Computed values

According to hybrid DFT (HSE06), tetragonal Mg2HfZrPt4 intermetallic (space group P4/mmm, tetragonal) (remark: doubtful: it includes the strain energy of another functional's geometry) has a ΔHf of -1.10 eV atom⁻¹.